First-principles data

Formula	Space group	Theory	Valence spin splitting [meV]	Valence spin splitting coefficient α [eV Å]	Conduction spin splitting [meV]	Conduction spin splitting coefficient α [eV Å]
CsRbInBr3	Cmmm	r2SCAN + SOC	0.00	0.00	0.00	0.00